Calculated properties

rhombohedral ordered PdIn0.25Al0.75 (#146)
functional: r²SCAN
shear modulus of elasticity: 57.5 GPa
modulus of elasticity: 153 GPa
Poisson's coefficient ν: 0.33
density: 8.42 g/cm^3
bulk modulus of elasticity: 153 GPa
elastic anisotropy (universal index): 0.04

hexagonal V3SnC2 (vanadium tin carbide) (#194)
functional: r²SCAN
shear modulus of elasticity: 102 GPa
modulus of elasticity: 259 GPa
Poisson's coefficient ν: 0.27
density: 6.88 g/cm^3
bulk modulus of elasticity: 190 GPa
elastic anisotropy (universal index): 0.06

orthorhombic intermetallic Ba3Pt4Bi4 (#71)
functional: r²SCAN+rVV10
shear modulus of elasticity: 16.4 GPa
modulus of elasticity: 45.7 GPa
Poisson's coefficient ν: 0.39
density: 10.6 g/cm^3
bulk modulus of elasticity: 67.4 GPa
elastic anisotropy (universal index): 5.8

tetragonal intermetallic Sc3AuZn2 (#123)
functional: r²SCAN
shear modulus of elasticity: 49.0 GPa
modulus of elasticity: 125 GPa
Poisson's coefficient ν: 0.27
density: 6.83 g/cm^3
bulk modulus of elasticity: 91.4 GPa
elastic anisotropy (universal index): 0.93

orthorhombic intermetallic TiNb4Mo3 (#47)
functional: r²SCAN
shear modulus of elasticity: 59.8 GPa
modulus of elasticity: 163 GPa
Poisson's coefficient ν: 0.36
density: 8.72 g/cm^3
bulk modulus of elasticity: 200 GPa
elastic anisotropy (universal index): 0.71

rhombohedral intermetallic HfNb3Co8 (#160)
functional: r²SCAN
shear modulus of elasticity: 88.0 GPa
modulus of elasticity: 230 GPa
Poisson's coefficient ν: 0.31
density: 9.78 g/cm^3
bulk modulus of elasticity: 201 GPa
elastic anisotropy (universal index): 0.57

orthorhombic HoNiGe3 (holmium nickel germanide) (#65)
functional: r²SCAN
shear modulus of elasticity: 67.6 GPa
modulus of elasticity: 168 GPa
Poisson's coefficient ν: 0.24
density: 8.32 g/cm^3
bulk modulus of elasticity: 107 GPa
elastic anisotropy (universal index): 0.23

rhombohedral intermetallic La3YNi8 (#160)
functional: r²SCAN
shear modulus of elasticity: 35.3 GPa
modulus of elasticity: 95.9 GPa
Poisson's coefficient ν: 0.36
density: 8.45 g/cm^3
bulk modulus of elasticity: 114 GPa
elastic anisotropy (universal index): 0.13

tetragonal BaAuF4 (barium gold fluoride) (#140)
functional: r²SCAN
shear modulus of elasticity: 14.6 GPa
modulus of elasticity: 40.4 GPa
Poisson's coefficient ν: 0.38
density: 6.27 g/cm^3
bulk modulus of elasticity: 56.6 GPa
elastic anisotropy (universal index): 0.53

tetragonal ScTiPt2Cu2Al2 (#115)
functional: r²SCAN
shear modulus of elasticity: 46.9 GPa
modulus of elasticity: 128 GPa
Poisson's coefficient ν: 0.37
density: 9.29 g/cm^3
bulk modulus of elasticity: 159 GPa
elastic anisotropy (universal index): 1.9

dorallcharite (TlFe3(SO4)2(OH)6)
functional: r²SCAN+U
shear modulus of elasticity: 35.4 GPa
modulus of elasticity: 86.0 GPa
Poisson's coefficient ν: 0.21
density: 4.00 g/cm^3
bulk modulus of elasticity: 44.7 GPa
elastic anisotropy (universal index): 0.83

KAs4O6(N3) (P6/mmm)
functional: r²SCAN
shear modulus of elasticity: 15.4 GPa
modulus of elasticity: 41.0 GPa
Poisson's coefficient ν: 0.33
density: 3.49 g/cm^3
bulk modulus of elasticity: 25.6 GPa
elastic anisotropy (universal index): 35